DFT results

hybrid DFT (HSE06) predicts that aluminum-site germanium complexed with aluminum-site silicon in wurtzite AlN (charge +1, spin 1/2, about Cs symmetry, nucleus: N with 3 Al at 1.90 to 1.91 Å and 1 Ge at 1.93 Å, 1.93 Å from the atom with the most spin, mean of 2 alike) (remark: this charge is never the stable one) has an isotropic ¹⁴N hfcc of 28.3 MHz, a ¹⁴N dipolar HFCC A_dip (A∥ = A_iso + 2A_dip) of 2.65 MHz, an e²Qq/h (¹⁴N) of 1.71 MHz, a η of 0.09, a site spin magnetisation (Voronoi-cell integration) of 0.057 electrons and an integrated s spin density inside the atomic PAW sphere of 0.009 electrons.